First-principles data

When the gas-phase dissociative electron attachment e⁻ + CF3CF=CHF → CF3CCHF + F⁻ (parent molecule: (Z)-1,2,3,3,3-pentafluoropropene) is calculated with B2GP-PLYP-D3(BJ)//ωB97X-D3(BJ) (remark: not checked against measurements), the thermochemical threshold energy at 0 K is 1.80 eV. When polar orthorhombic (Pca21) Hf0.5Zr0.5O2 with Ga on 9.38% of the cation sites and V on 9.38% of the cation sites (stress-free, one quasi-random Hf13Zr13Ga3V3O64 cell) is calculated with r2SCAN+rVV10, the volume per cation site is 33.21 Å³ and the mean polar displacement of the anions from their fluorite sites is 0.190 Å. We ran r2SCAN + one-dimensional multiphonon theory with HSE06 coupling on a Sc-on-Si substitution in beta-Si₃N₄ (overall spin moment 1 μB when the defect charge is 0, 0 μB when it is -1) (remark: from an extrapolated curve; near or past the s-wave limit, so it only shows fast capture; such values missed their lab check badly, and real capture can be far faster) and found that its direct multiphonon capture cross-section at 300 K (hole capture at charge -1) is 3.6e-14 cm². We ran ωB97M-V with measured sublimation enthalpies on the reaction Rh(CH2CHCH2)(CO)2(g) + 2 H2O(g) → Rh(s) + 2 CO2(g) + 3/2 C2H2(g) + 3 H2(g) (remark: this method missed its lab check) and found that its reaction enthalpy at 298 K is 2.25 eV.